Computed values

## RuRhCoAl3(11-20) surface (P3m1), 8.3 Å slab
r2SCAN+rVV10 results
vacuum work function: 4.85 eV